First-principles data

Mn2ScInO6 (space group R3)
functional: r2SCAN+U
elastic stiffness constant C15: -2.1 GPa

AgInW2O8 (space group P2/c)
functional: r2SCAN meta-GGA
elastic stiffness constant C46: -10.1 GPa

Sc3Te4 (space group Pbam)
functional: r2SCAN+rVV10
elastic stiffness constant C11: 81.8 GPa
elastic stiffness constant C12: 28.4 GPa
elastic stiffness constant C13: 29.0 GPa
elastic stiffness constant C22: 85.6 GPa
elastic stiffness constant C23: 26.2 GPa
elastic stiffness constant C33: 87.7 GPa

Hg2SO4 (space group P2/c)
functional: r2SCAN+rVV10
elastic stiffness constant C44: 29.2 GPa
elastic stiffness constant C55: 15.2 GPa
elastic stiffness constant C66: 10.5 GPa
elastic stiffness constant C15: -16.5 GPa
elastic stiffness constant C25: -1.3 GPa
elastic stiffness constant C35: -1.7 GPa

YTi2Si4 (space group Immm)
functional: r2SCAN meta-GGA
elastic stiffness constant C11: 215 GPa
elastic stiffness constant C12: 80.1 GPa
elastic stiffness constant C13: 91.0 GPa
elastic stiffness constant C22: 174 GPa
elastic stiffness constant C23: 67.4 GPa
elastic stiffness constant C33: 274 GPa

La6As2PTe3 (space group C2/m)
functional: r2SCAN+rVV10
elastic stiffness constant C44: 68.9 GPa
elastic stiffness constant C55: 31.5 GPa
elastic stiffness constant C66: 26.0 GPa
elastic stiffness constant C15: 20.3 GPa
elastic stiffness constant C25: -11.6 GPa
elastic stiffness constant C35: -9.2 GPa

Pr2MgIrO6 (space group P21/c)
functional: r2SCAN meta-GGA
elastic stiffness constant C46: -4.3 GPa

CoPd2S4 (space group Imma)
functional: r2SCAN meta-GGA
elastic stiffness constant C11: 170 GPa
elastic stiffness constant C12: 97.0 GPa
elastic stiffness constant C13: 84.6 GPa
elastic stiffness constant C22: 164 GPa
elastic stiffness constant C23: 108 GPa
elastic stiffness constant C33: 166 GPa

C26H36N2O4 (space group P-1)
functional: r2SCAN+rVV10
elastic stiffness constant C45: -3.3 GPa
elastic stiffness constant C46: 4.4 GPa
elastic stiffness constant C56: -6.4 GPa

BaNd2ZnS5 (space group I4/mcm)
functional: r2SCAN meta-GGA
elastic stiffness constant C11: 108 GPa
elastic stiffness constant C12: 48.8 GPa
elastic stiffness constant C13: 41.6 GPa
elastic stiffness constant C33: 125 GPa
elastic stiffness constant C44: 37.7 GPa
elastic stiffness constant C66: 41.8 GPa

Y4RuCd (space group F-43m)
functional: r2SCAN meta-GGA
elastic stiffness constant C11: 96.7 GPa
elastic stiffness constant C12: 43.0 GPa
elastic stiffness constant C44: 25.2 GPa

Sr2VS4 (space group P21/m)
functional: r2SCAN+rVV10
elastic stiffness constant C44: 20.2 GPa
elastic stiffness constant C55: 30.0 GPa
elastic stiffness constant C66: 9.2 GPa
elastic stiffness constant C15: -16.6 GPa
elastic stiffness constant C25: -1.3 GPa
elastic stiffness constant C35: 6.9 GPa

SrPtAl2 (space group Cmcm)
functional: r2SCAN meta-GGA
elastic stiffness constant C44: 31.4 GPa
elastic stiffness constant C55: 67.3 GPa
elastic stiffness constant C66: 26.2 GPa

La2Ni5Ga4 (space group Fmmm)
functional: r2SCAN meta-GGA
elastic stiffness constant C44: 45.1 GPa
elastic stiffness constant C55: 69.1 GPa
elastic stiffness constant C66: 24.1 GPa

Ca2GaSnN (space group P21/m)
functional: r2SCAN meta-GGA
elastic stiffness constant C46: 8.1 GPa

Ag8Al (space group I4/mmm)
functional: r2SCAN meta-GGA
elastic stiffness constant C11: 163 GPa
elastic stiffness constant C12: 61.5 GPa
elastic stiffness constant C13: 95.5 GPa
elastic stiffness constant C33: 126 GPa
elastic stiffness constant C44: 46.7 GPa
elastic stiffness constant C66: 14.3 GPa